low-density amorphous InGaZnO4 (5.24 g/cm³), In atom (neighbours O at 2.12, 2.14, 2.16, 2.18, 2.26 and 2.42 Å; nearest metal In at 3.16 Å; 4.45 Å from the defect) at an O vacancy (charge +1; the missing O was bonded to 1 In, 1 Ga and 1 Zn; nearest metals In at 1.8 Å, Zn at 2.1 Å, Ga at 2.8 Å, In at 3.0 Å and Ga at 3.3 Å) / HSE06 on r²SCAN geometries (remark: not checked against measurements; a learned potential made the glass; this method's Ga and In couplings were 30 to 70% too small in two measured radicals; the isotropic part lacks core polarization; this form is never the stable one in HSE06) / isotropic part of the ¹¹⁵In hyperfine tensor: 74.3 MHz / weakest principal hyperfine coupling to the indium-115 nucleus: 73.3 MHz / principal value of A(¹¹⁵In) with the second-largest magnitude: 73.7 MHz / largest-magnitude principal value of the ¹¹⁵In hyperfine tensor: 76.0 MHz